BaO<sub>8</sub>P<sub>2</sub>Ti in P-3, No. 147 was studied in r2SCAN (remark: doubtful), where its electron band mass equals 3.75 m_0.

Neutral Li at an interstitial site in As<sub>2</sub>Rb<sub>3</sub> in C2/c, No. 15 (30 atoms/cell) was studied in HISS, where its D(E) averaged from about 0.4 eV below to about 0.4 eV above E<sub>F</sub> equals 0.650 states/eV per atom.

A neutral Pt-on-Te antisite (site 2 of 2) in Pt<sub>3</sub>S<sub>2</sub>Se<sub>2</sub>Te<sub>2</sub> in P3m1, No. 156 (36-atom supercell, referenced to the pure elements) was studied in r2SCAN+rVV10, where its defect formation energy equals 1.10 eV.

The neutral Ir vacancy in In<sub>3</sub>Ir in Cmcm, No. 63 (24 atoms/cell) was studied in optB88-vdW, where its D(E) averaged from about 0.4 eV below to about 0.4 eV above E<sub>F</sub> equals 0.380 states/eV per atom.

Within r2SCAN, P<sub>2</sub>SbSn<sub>4</sub> in R-3m, No. 166 is found to have a D(E) averaged from about 0.4 eV below to about 0.4 eV above E<sub>F</sub> of 0.334 states/eV per atom.

Within r2SCAN+rVV10, Cr on the Si site in wurtzite-derived beryllium silicon nitride (1 out of 8) is found to have a net magnetic moment of the simulation cell (spin only) of 2 μB and a largest atomic spin magnetic moment of 1.680 μB.

The (11-20) surface of Co4PtNi2 in R3m (6.4 Å film) was studied in r2SCAN, where its largest atomic spin magnetic moment equals 2.152 μB.

The neutral Mg vacancy (site 2 of 4) in MgSe<sub>2</sub>Zn in Cm, No. 8 (32 atoms/cell) was studied in PBEsol+SOC (remark: doubtful: the moment doesn't fit the electron count, so bands are partly filled on this k-mesh), where its net magnetic moment of the simulation cell (spin only) equals 1.772 μB, its largest atomic spin magnetic moment equals 0.265 μB and its largest magnitude of the atomic orbital moment μ<sub>L</sub> equals 0.017 μB.

Within HSEsol, Au on the Zn site in Ti<sub>3</sub>WZn<sub>2</sub> in P4/mmm, No. 123 (1 out of 8) is found to have a D(E) averaged from about 0.4 eV below to about 0.4 eV above E<sub>F</sub> of 0.599 states/eV per atom.

The neutral Cd vacancy (site 1 of 2) in Cd<sub>4</sub>Hg<sub>2</sub>SSe<sub>5</sub> in R3, No. 146 (24 atoms/cell) was studied in PBEsol, where its theoretical widest DOS gap near the Fermi level E<sub>F</sub> equals 0.268 eV and its theoretical HOMO-LUMO energy gap ΔE<sub>HL</sub> equals 0.000 eV.

A film, in (110) orientation, of Au<sub>5</sub>LaY<sub>4</sub> (about 10 Å thick, with silver in place of the outermost gold) was studied in HSEsol, where its E<sub>vac</sub> − E<sub>F</sub> equals 3.30 eV.

Within LDA, a Cu<sub>8</sub>P(100) slab in I4/mmm, No. 139 (d<sub>slab</sub> = 7.6 Å) is found to have an E<sub>vac</sub> − E<sub>F</sub> of 4.80 eV.